formula & symmetry & system & theory & remark & result \\
\hline
TiPtGa & P63/mmc & - & HSE06 & - & calculated VBM–CBM gap 0.00 eV \\
tetragonal YCu$_{2}$Bi$_{2}$Te$_{2}$O$_{4}$ & I4/mmm & - & r2SCAN+rVV10 & - & electronic DOS in a window of about ±0.4 eV centered on the Fermi energy 0.160 states/eV per atom \\
orthorhombic Pt$_{6}$Pd$_{5}$Ga & Immm & - & PBEsol & - & cell volume per atom 14.7 Å3/atom \\
K2AgCoH6 & P-3m1 & neutral K vacancy, 30-atom cell & HSE12 & - & calculated largest energy gap near the Fermi level 3.480 eV; calculated energy separation between the highest filled and lowest empty states 0.000 eV; total spin moment per cell 1 Bohr magnetons; maximum site-projected spin moment 0.101 Bohr magnetons \\
orthorhombic PbClBr(110) slab & Pnma & 5.9 Å film & SOGGA & doubtful: it includes the strain energy of another functional's geometry & surface energy per unit area 0.15 J m-2 \\
triclinic ZnBi$_{2}$F$_{12}$ & P$\bar{1}$ & free-standing 2D crystal, 2 layers & SevenNet-0+D3(BJ) (machine-learned potential) & - & energy of cleavage 0.02 J m-2 \\
trigonal YGaGe(11$\bar{2}$0) slab & P3m1 & 6.2 Å film & LDA & doubtful: it includes the strain energy of another functional's geometry & surface energy per unit area 1.27 J m-2 \\
cubic MgYCu$_{2}$(110) slab & Fm$\bar{3}$m & 11.6 Å film & r²SCAN & - & electronic DOS in a window of about ±0.2 eV centered on the Fermi energy 0.725 states/eV per atom \\
Ti2Fe & I4/mmm & - & PBEsol & - & θ$_{D}$^el 468.7 K \\
monoclinic ordered RbBe$_{4}$As$_{2.5}$P$_{0.5}$ & P2/m & - & optB88-vdW & doubtful: it includes the strain energy of another functional's geometry & energy of mixing ΔE$_{mix}$ (reference states: RbBe$_{4}$P$_{3}$ and RbBe$_{4}$As$_{3}$, both in space group R$\bar{3}$m) 6.333 meV atom⁻¹ \\
trigonal RuI$_{3}$ & P$\bar{3}$1m & neutral $\mathrm{Va_{I}}$ center, 24-atom cell, I-rich & r2SCAN+rVV10 & doubtful: it includes the strain energy of another functional's geometry & energy of formation 2.34 eV \\
La3Rh2NiSn3 & P-62m & (10-10) surface, 19.4 Å film & vdW-DF3-opt2 & - & work function Φ 2.98 eV \\
hexagonal IrB & P$\bar{6}$m2 & $\mathrm{C_{B}}$ center, 1 in 18 & r²SCAN & - & unit cell dimension a 3.038 Å; c lattice constant 2.691 Å; average distance from the dopant site to its 6 nearest neighbors 2.182 Å; volumetric strain based on volume per atom -0.012 % \\
CaY2Cu & P4/mmm & - & r2SCAN+SOC & - & calculated VBM–CBM gap 0.00 eV \\
LiRuBi2O6 & P21/c & neutral Bi-on-Li antisite, 40-atom cell, from the pure elements & vdW-DF2 & not the ground state; doubtful: it includes the strain energy of another functional's geometry & energy of formation 5.29 eV \\
MnAu8Cu2 & C2/m & (110) surface, 7.7 Å film & AM05 & - & magnetic moment per atom 0.39 Bohr magnetons per atom \\